Computed values

| Compound | Symmetry | Theory | Remark | BaGaAl–BaGaSi mixing energy (P4/nmm endmembers as reference) [meV/atom] |
|---|---|---|---|---|
| Ba₂Ga₂AlSi | P4̄m2 | PBEsol+D3(BJ) | doubtful: it includes the strain energy of another functional's geometry | 12.80 |